First-principles data

| Compound | Symmetry | Case | Method | Result |
|---|---|---|---|---|
| RbLi3S2 | C2/m | +2.25% biaxial strain in the (100) plane, other dimensions held | hybrid DFT (HSE06) | ⟨d$_{NN}$⟩ 2.535 angstrom; shortest Li–neighbor distance in the first coordination shell 2.305 angstrom; longest Li–X distance (X = first-shell neighbor) 2.838 angstrom |
| ordered Mg$_{0.25}$Zn$_{0.75}$Se | C2/m | keeping the MgCd$_{3}$Se$_{4}$ lattice | hybrid DFT (HSE06) | ⟨d$_{NN}$⟩ 2.500 angstrom; average Zn-site bond length (6 nearest neighbors) 2.837 angstrom |
| C$_{26}$H$_{20}$N$_{2}$O$_{4}$Se$_{4}$ | C2/c | keeping the C$_{26}$H$_{20}$N$_{2}$O$_{4}$S$_{4}$ lattice | rVV10 | ⟨d$_{NN}$⟩ 1.233 angstrom; average Se-site bond length (2 nearest neighbors) 1.899 angstrom |
| Ge1 Mg1 N2 | R$\bar{3}$m | keeping the MnGeN$_{2}$ lattice | DFT (r2SCAN) | ⟨d$_{NN}$⟩ 1.790 angstrom; average Mg-site bond length (6 nearest neighbors) 2.081 angstrom |
| Mg1 Mo1 N2 | R$\bar{3}$m | keeping the MgTiN$_{2}$ lattice | DFT (r2SCAN) | ⟨d$_{NN}$⟩ 2.132 angstrom; average Mo-site bond length (6 nearest neighbors) 2.127 angstrom |
| ordered Zr$_{0.75}$Ti$_{0.25}$Se$_{2}$ | Cmmm | +3% axial strain along [010] at fixed cross-section | hybrid DFT (HSE06) | ⟨d$_{NN}$⟩ 2.578 angstrom; shortest Ti–neighbor distance in the first coordination shell 2.490 angstrom; longest Ti–X distance (X = first-shell neighbor) 2.784 angstrom |
| Co1 Sc1 Ta1 | P4/nbm | keeping the TaNbCo lattice | DFT (r2SCAN) | ⟨d$_{NN}$⟩ 2.532 angstrom; average Sc-site bond length (15 nearest neighbors) 3.006 angstrom |
| B4P3As | P3m1 | +2.4% shear strain between [11-20] and [1-100] | DFT (PBEsol) | ⟨d$_{NN}$⟩ 1.965 angstrom; shortest B–neighbor distance in the first coordination shell 1.957 angstrom; longest B–X distance (X = first-shell neighbor) 2.084 angstrom |
| D88 Mn$_{5}$Ge$_{3}$ | - | biaxially strained by +2.4% in the (0001) plane, cell otherwise fixed | DFT (PBEsol) | ⟨d$_{NN}$⟩ 2.463 angstrom; shortest Mn–neighbor distance in the first coordination shell 2.442 angstrom; longest Mn–X distance (X = first-shell neighbor) 3.077 angstrom |
| Mo1 Ru2 Ti1 | P4/mmm | biaxially strained by +1.6% in the (100) plane, cell otherwise fixed | DFT (r2SCAN) | ⟨d$_{NN}$⟩ 2.665 angstrom; shortest Ti–neighbor distance in the first coordination shell 2.631 angstrom; longest Ti–X distance (X = first-shell neighbor) 2.631 angstrom |
| S2 Se1 Sn7 Te4 | R3m | keeping the Ge$_{7}$S$_{2}$SeTe$_{4}$ lattice | DFT (r2SCAN) | ⟨d$_{NN}$⟩ 2.908 angstrom |
| Al3 As7 B2 In2 | R3m | biaxially strained by -3% in the (0001) plane, cell otherwise fixed | DFT (r2SCAN) | ⟨d$_{NN}$⟩ 2.291 angstrom; shortest B–neighbor distance in the first coordination shell 2.040 angstrom; longest B–X distance (X = first-shell neighbor) 2.065 angstrom |
| Ga1 O3 Sc1 | Cmcm | keeping the GaAlO$_{3}$ lattice | DFT (PBEsol) | ⟨d$_{NN}$⟩ 1.954 angstrom; average Sc-site bond length (6 nearest neighbors) 2.097 angstrom |
| Rb3K2LiAs2 | R-3m | on the lattice of Rb3K2LiSb2 | hybrid DFT (HSE06) | ⟨d$_{NN}$⟩ 3.273 angstrom; mean first-shell distance ⟨R⟩ for the As site 2.555 angstrom |
| Ba3 Ni2 O12 Sb2 Sr1 | P$\bar{4}$m2 | keeping the Ba$_{3}$SrNi$_{2}$Bi$_{2}$O$_{12}$ lattice | DFT (r2SCAN) | ⟨d$_{NN}$⟩ 2.183 angstrom; average Sb-site bond length (6 nearest neighbors) 2.013 angstrom |
| Ag1 Co3 In2 Sn2 | R3m | keeping the Co$_{3}$Ni$_{2}$AgIn$_{2}$ lattice | DFT (r2SCAN) | ⟨d$_{NN}$⟩ 2.581 angstrom; average Sn-site bond length (14 nearest neighbors) 2.820 angstrom |